Computed values

compound; case; functional; remark; result
ZrO2 (amorphous); reaction Zr-O + H2 → Zr-H + H-O of one molecule with one Zr-O bond, at one 2.16 Å bond picked for a low product, with the attacked Zr bonded to 6 O, and the leaving O to 3 Zr at angles of 101° and 102° to the bond, at the transition state; r2SCAN+rVV10; "a learned potential made the glass; other bonds change too; the attacked bond doesn't fully break"; "Bader effective charge of the Zr being attacked 2.65 e; Bader charge of the leaving oxygen -1.30 e; Bader charge of the molecule's attacking hydrogen -0.31 e; Bader charge on the transferred H atom 0.27 e"
Zr2Al2O7 (amorphous); reaction Zr-O + H2O → Zr-OH + H-O of one molecule with one Zr-O bond, at one 2.18 Å bond picked for a low transition state, with the attacked Zr bonded to 6 O, and the leaving O to 3 Zr at angles of 104° and 133° to the bond, before the molecule comes; r2SCAN+rVV10; a learned potential made the glass; "Bader effective charge of the Zr being attacked 2.66 e; Bader charge of the leaving oxygen -1.34 e"